Simulation summary

Formula & Space group & System & Functional & Remark & Result \\
\hline
hydroxylated α-quartz SiO2(10-10) with 7.6 vicinal silanol groups per nm² & - & Ga atom (bonded to 3 C, and to O of the surface) of intact adsorbed GaMe3, θ = 0.76 nm⁻² & r2SCAN ΔSCF on r2SCAN+rVV10 geometries & not checked against measurements & core-level Ga 2p3/2 binding-energy shift (relative to Ga bonded to 3 C in gaseous GaMe3) -1.12 eV; initial-state part of the Ga 2p3/2 shift (relative to Ga bonded to 3 C in gaseous GaMe3) -0.36 eV; final-state (screening) part of the Ga 2p3/2 shift (relative to Ga bonded to 3 C in gaseous GaMe3) -0.76 eV \\
CoAl & Pm-3m & (211) cleavage, cleaved between atomic layers 1.15 Å apart, each surface terminated by both Co and Al & PBEsol on rescaled r2SCAN geometries & not checked against measurements & relaxed work of separation (both faces together, in the 1×1 cell) 5.65 J/m² \\
layered hexagonal (held flat) AlN with Mg on 25% of the cation sites and Zr on 25% of the cation sites, with the dopants filling whole columns along c & - & stress-free, Al24Mg12Zr12N48 cell & DFT-PBEsol & the same calculation in HSE06 missed its lab check & theoretical band gap (counting any defect levels) 1.60 eV \\
first transition state in the aqueous cleavage of the Si-N bond of Si(CH2SiH3)(OH)2-NHSiH3 (a cluster model of SiCN) by HO2⁻ (keeping its O-O bond) & - & 3 further explicit waters, etchant at 1 mol/L, associative path; at this point: Si-O forms & B3LYP-D4/C-PCM & - & Si-N distance (bond to the leaving group) 1.724 Å; magnitude of the imaginary frequency 82 cm-1; Si-O distance (forming bond) 2.506 Å; angle between the forming bond and the bond to the leaving group 77 degrees \\
Cu3Al & Pmmn & free-standing 0.98 nm diameter [001] nanowire, with the a axis shorter than b, 28 atoms per repeat, as Al7Cu21, 300 K, current along the wire & DFT-r2SCAN & not checked against measurements & ballistic conductance (Fermi level shifted by -0.2 eV) 7.59 G₀; ballistic conductance (Fermi level shifted by -0.1 eV) 7.33 G₀; ballistic conductance (Fermi level shifted by +0.1 eV) 6.15 G₀; ballistic conductance (Fermi level shifted by +0.2 eV) 6.40 G₀ \\
ZrN & Fm-3m & substrate-free layer, 1.13 nm thick, parallel to the (110) plane, thickness of 7 atomic planes & DFT-r2SCAN & this method missed its lab check on elements' work functions; magnetic here, unlike the bulk, perhaps spuriously & work function 3.57 eV \\
O interstitial at SiO2/polar Al0.25Ga0.75N interfaces & - & 0.4 Å into the amorphous SiO2 from interface 2, the N face, (000-1), of Al0.25Ga0.75N against SiO2, bonded to 1 N + 1 Si at charge +1, bonded to 1 Al + 1 Ga + 1 Si at charge -2 & HISS & one site in one model; a metastable level in HSE06; the same calculation in HSE06 missed its lab check & transition level above valence band of Al0.25Ga0.75N (0/-1) 4.10 eV \\
second intermediate in the aqueous cleavage of the Si-N bond of Si(OSiH3)(NH2)2-NHSiH3 (a cluster model of silicon oxynitride) by OH⁻ with N(CH3)4⁺ & - & 3 further explicit waters, etchant at 1 mol/L, its parts already together, associative path; at this point: adduct & ωB97M-V/SMD//B3LYP-D4 & - & Si-N Wiberg bond order (bond to the leaving group) 0.38; intrinsic atomic orbital charge on the central Si 1.74 e; intrinsic atomic orbital charge on the leaving N -0.95 e \\
wet-etch step in which aqueous F⁻ breaks the Nb-O bond of the Nb2O5 cluster model NbO(OH)2-ONbO(OH)2 & - & 3 additional explicit waters, etchant concentration 1 mol/L, via initial coordination of the entering group to the metal & LC-ωPBE-D3(BJ)/SMD//B3LYP-D4 & this method missed its lab check; includes the metal's uptake of water; the metal may hold too few waters; forms with a further bridge, which can be much lower, were left out & Gibbs energy of the reactant complex relative to the separated reactants (25 °C) -14.2 kJ/mol; Gibbs energy of the first transition state relative to the separated reactants (Nb-F forms, 25 °C) -5.8 kJ/mol; Gibbs energy of the intermediate relative to the separated reactants (with the bond whole and a new group other than water on the metal, 25 °C) -50.9 kJ/mol; Gibbs energy of the product complex relative to the separated reactants (25 °C) -20.0 kJ/mol \\
ordered Hf0.5Zr0.5O2 & Pc & Al(Hf)–Al(Zr) center, polar orthorhombic phase, Hf and Zr in alternate (001) planes, charge -1, spin 1/2, about C1 symmetry, nucleus: Al with 6 O at 1.85 to 1.99 Å, part of the defect, 1.99 Å from the atom with the most spin & DFT-HSE06 & this charge is never the stable one & quadrupole coupling eQVzz/h of ²⁷Al -5.91 MHz; field-gradient asymmetry η 0.77; net spin on the atom (in its Voronoi cell) -0.008 electrons; net s spin on the atom (in its PAW sphere) -0.003 electrons; net p spin on the atom (in its PAW sphere) -0.004 electrons; net d spin on the atom (in its PAW sphere) -0.001 electrons \\
Cl2 adsorbed on hydroxylated monoclinic HfO2(001) with 7.6 × 10¹⁴ bridging OH per cm² & - & adsorbed without dissociation, 0.95/nm² & HSE06-D3//r2SCAN+rVV10 & not checked against measurements & adsorption energy (negative if bound) -0.52 eV \\
commensurately strained Al0.25Ga0.75N on (0001) GaN & - & Al atom (bonded to 3 N at 1.85 Å; 2.1 Å from the defect's centre; 1.4 Å into the Al0.25Ga0.75N from the interface at the Ga face (0001) of GaN) at an N vacancy (charge +1; 3.5 Å into the Al0.25Ga0.75N from the interface at the Ga face (0001) of GaN) in a stack & PBEsol ΔSCF on HSE06 geometries & atoms' shifts narrowly missed their lab check; one small model of the interface; the alloy is an ordered stand-in; the frozen core made Al's shifts 12% off in test molecules & core-level Al 2p binding-energy shift (relative to the same atom without the defect) 0.76 eV; initial-state part of the Al 2p shift (relative to the same atom without the defect) 1.09 eV; final-state (screening) part of the Al 2p shift (relative to the same atom without the defect) -0.33 eV \\
amorphous indium-zinc oxide (2:1 In:Zn) & - & O atom (bonded to 4 In at 2.15 to 2.30 Å), sample 8, generated by quenching, no defect introduced & r2SCAN with semicore states & such values missed their lab check; a learned potential made the glass; the sign means little, as η is near 1 & quadrupole coupling C_Q of ¹⁷O -2.20 MHz \\
reaction Ni(EtCp)2* → Ni(cyclo[C(CHCH3)CHCHCHCH])(EtCp)* + H* on Ni/Si-terminated NiSi(111) precovered with 1.3 (EtCp) per nm² & - & simulation cell of 1.54 nm² in the surface plane & harmonic transition-state theory on r2SCAN+rVV10//rev-vdW-DF2 & the same calculation in rev-vdW-DF2 missed its lab check on clean surfaces' barriers & log10 of the forward rate constant in s⁻¹ (200 °C) 5.8; log10 of the forward rate constant in s⁻¹ (300 °C) 7.3; log10 of the forward rate constant in s⁻¹ (400 °C) 8.3; log10 of the backward rate constant in s⁻¹ (300 °C, per site at unit coverages) -3.8 \\
the transition state of the gas-phase oxidative addition Ir(CH2CHCH2)(CO)2 + SiH4 → IrH(CH2CHCH2)(SiH3)(CO)2 & - & singlet path & ωB97X-D3(BJ) & - & magnitude of the imaginary frequency 137 cm-1; total Hirshfeld charge on the first reactant's atoms 0.03 e \\
HF-covered hexagonal La2O3(0001) (0.8 HF per nm², starting from the bare surface) & - & lateral cell area of 1.20 nm² & r2SCAN+rVV10 & a rebuilt layer, which a real surface needn't reach & mean Bader charge (added F bonded to 3 La) -0.84 e; mean F-La bond length (added F bonded to 3 La) 2.531 Å \\